Calculated properties

Q: What does DFT (PBEsol) give for NaIrTe2 [P63/mmc] (+0.75% biaxial strain in the (0001) plane)?
A: The volume per atom is 25.9 Å^3/atom.

Q: What does PET-OMat-S (machine-learned potential) give for B2NP [P-4m2]?
A: The volume per atom is 8.6 Å^3/atom.

Task: estimate the DFT (PBEsol) result for PbCdSe2 [P4/nmm].
Answer: volume per atom 25.5 Å^3/atom

Task: estimate the DFT (r2SCAN) result for ordered AgAl0.5Ga0.5O2 [P-6m2] (SL with (m, n) = (2, 2)).
Answer: electron effective mass m* 0.47 m_e

Task: estimate the DFT (LDA) result for Br4Cl2Cs5Rb [C2/m] (remark: doubtful: it includes the strain energy of another functional's geometry).
Answer: ΔE_mix vs. Immm Cs3ClBr2 and Immm Rb3ClBr2 3.670 meV atom⁻¹

Task: estimate the hybrid DFT (HSE06) result for RuRh2In3 [P4/mmm].
Answer: volume per atom 16.3 Å^3/atom

Task: estimate the DFT (PBEsol) result for Mg2Hg2Se3Te [P3m1] (+2% biaxial strain in the (0001) plane, other dimensions held).
Answer: lowest ω_opt(Γ) (< 0 if imaginary) 21.61 1/cm

Q: What does DFT (PBEsol) give for In2Al3PAs4 [I-4m2] (at 8 GPa)?
A: The lowest ω_opt(Γ) (< 0 if imaginary) is 37.39 1/cm.